Calculated properties

## SnPS₃ (space group R-3)
rev-vdW-DF2 results
hole effective mass mh* harmonically averaged over directions: 0.702 m₀

## LuOBr (space group R-3m), sheet, 1 layer
MS0 results
hole effective mass mh* harmonically averaged over directions: 1.641 m₀

## In₃Al₂GaP₃Sb₃ (space group Pmm2)
LAK results
hole effective mass mh* harmonically averaged over directions: 0.248 m₀

## ordered Cs₂PdTe₁.₅Se₀.₅ (space group Pm)
r²SCAN results
hole effective mass mh* harmonically averaged over directions: 2.335 m₀
G_Hill: 7.23 GPa
E_VRH: 19.67 GPa
ν (Hill average): 0.360
polycrystalline longitudinal sound velocity: 2.477 km s⁻¹
polycrystalline transverse sound velocity: 1.157 km s⁻¹

## ZrTeS₄ (space group C2/m), nanosheet, 3-layer
LDA results
hole effective mass mh* harmonically averaged over directions: 0.201 m₀

## ordered Mg₀.₂₅Hg₀.₂₅Zn₀.₅Te₀.₂₅Se₀.₇₅ (space group Cm)
r²SCAN results
hole effective mass mh* harmonically averaged over directions: 0.282 m₀
formation energy referenced to the I-42m phases of MgHgZn₂Se₄ and MgHgZn₂Te₄: 10.14 meV atom⁻¹

## MgCdSn2O6 (space group R3)
PBEsol+D3 results
hole effective mass mh* harmonically averaged over directions: 2.147 m₀

## Ba2MgF6 (space group I4/mmm)
r²SCAN results
remark: doubtful
hole effective mass mh* harmonically averaged over directions: 2.792 m₀

## Nb4Co3IrPb4 (space group P-43m)
HISS results
hole effective mass mh* harmonically averaged over directions: 0.473 m₀
G_Hill: 73.07 GPa
E_VRH: 192.8 GPa
maximum phonon frequency at Γ (simulation cell): 274.7 cm-1
formation energy referenced to the F-43m phases of NbIrPb and NbCoPb: 17.39 meV atom⁻¹
ν (Hill average): 0.320

## Re₂HfS₃Se₂Te (space group Cm)
r²SCAN+rVV10 results
hole effective mass mh* harmonically averaged over directions: 1.522 m₀

## ordered MgAl₁.₅In₀.₅Te₄ (space group Pm)
MGGAC results
hole effective mass mh* harmonically averaged over directions: 0.633 m₀

## ordered In₀.₅Al₀.₅P₀.₅Sb₀.₅ (space group Cc)
LDA results
hole effective mass mh* harmonically averaged over directions: 0.135 m₀

## SnPbCdZnK₄ (space group Cm)
r²SCAN results
remark: doubtful: the gap is so narrow that the bands may be inverted
hole effective mass mh* harmonically averaged over directions: 0.676 m₀

## ordered Hf₀.₆Zr₀.₄S₀.₄Se₁.₆ (space group Cm)
r²SCAN+D3(BJ) results
hole effective mass mh* harmonically averaged over directions: 0.351 m₀

## Au₂Ba₅O₈ (space group I4/mmm)
PBEsol+D3(BJ) results
hole effective mass mh* harmonically averaged over directions: 1.635 m₀

## ordered WS₁.₄Se₀.₆ (space group Cm), nanosheet, 2-layer
r²SCAN+D3(BJ) results
hole effective mass mh* harmonically averaged over directions: 1.024 m₀

## HgK₂SeTe (space group P2₁/m)
PBEsol results
hole effective mass mh* harmonically averaged over directions: 0.292 m₀
G_Hill: 5.28 GPa
E_VRH: 14.17 GPa
ν (Hill average): 0.341
polycrystalline longitudinal sound velocity: 2.235 km s⁻¹

## CsKNa2Se2 (space group P4mm)
vdW-DF3-opt2 results
hole effective mass mh* harmonically averaged over directions: 1.124 m₀

## CdCuCsS₂ (space group Cmme)
PBEsol results
remark: doubtful
hole effective mass mh* harmonically averaged over directions: 1.260 m₀

## Ca₃PClI₂ (space group P4/mmm)
r²SCAN-L results
hole effective mass mh* harmonically averaged over directions: 0.406 m₀

## PbZnTe2 (space group P3m1), sheet, 1 layer
r²SCAN results
hole effective mass mh* harmonically averaged over directions: 1.060 m₀

## ordered WS₁.₅Te₀.₅ (space group P2/m), nanosheet, 3-layer
r²SCAN+D3(BJ) results
hole effective mass mh* harmonically averaged over directions: 0.717 m₀

## SbAt₃ (space group R-3)
rVV10 results
hole effective mass mh* harmonically averaged over directions: 0.624 m₀
G_Hill: 7.89 GPa
E_VRH: 20.43 GPa
elastic tensor component C11: 28.88 GPa
elastic tensor component C12: 10.27 GPa

## cubic CaF₂
HSE06 results
hole effective mass mh* harmonically averaged over directions: 1.951 m₀

## YSeF (space group P4/nmm)
r²SCAN results
hole effective mass mh* harmonically averaged over directions: 0.458 m₀

## RaCaScSbO6 (space group F-43m)
r²SCAN results
remark: doubtful
hole effective mass mh* harmonically averaged over directions: 1.269 m₀

## ordered W₀.₆Mo₀.₄S₁.₄Se₀.₆ (space group Cm)
r²SCAN results
hole effective mass mh* harmonically averaged over directions: 0.722 m₀

## LuYCaO₄ (space group Cmc2₁)
PBEsol results
hole effective mass mh* harmonically averaged over directions: 1.361 m₀
formation energy referenced to the Cmcm phases of CaLu₂O₄ and CaY₂O₄: 0.722 meV atom⁻¹

## BiSbTe₃ (space group Pmn2₁)
LDA results
hole effective mass mh* harmonically averaged over directions: 0.503 m₀
experimental value: BiSbTe3 (R-3m): hole mass = 0.14 m_e (single crystal, cyclotron mass, p-type metallic sample, Shubnikov-de Haas oscillations)

## CsKH2Br4 (space group I422)
WC results
remark: doubtful
hole effective mass mh* harmonically averaged over directions: 1.078 m₀

## SnSSe (space group P6₃mc), nanosheet, 2-layer
rev-vdW-DF2 results
hole effective mass mh* harmonically averaged over directions: 0.383 m₀

## ZrRb₂BrCl₅ (space group I4mm)
PBEsol results
remark: doubtful
hole effective mass mh* harmonically averaged over directions: 1.193 m₀